First-principles data

Rb2AuCl (R-3m); GGA-PBEsol; bulk modulus K: 14 GPa